Computed values

We ran DFT-r2SCAN on Ir5Ta4Mg (space group No. 123) and found that its average Bader charge of Mg is 1.60 e, its average Bader charge of Ta is 1.39 e and its average Bader charge of Ir is -1.43 e.